r²SCAN gives 1T-TaS2 [P-3m1] a density of states within about 0.4 eV of the Fermi energy of 0.441 states/eV per atom.